Calculated properties

When an O atom (bonded to 1 In and 2 Ga; 2.95 Å from the defect) at interstitial H (charge +1; as a hydroxyl; nearest metals Ga at 2.4 Å, Zn at 2.4 Å, In at 3.1 Å, Ga at 3.3 Å and Ga at 3.3 Å) in low-density amorphous InGaZnO4 (5.24 g/cm³) is calculated with LAK on r2SCAN geometries (remark: such values missed their lab check; a learned potential made the glass), the ¹⁷O quadrupole coupling constant (C_Q) is 4.38 MHz.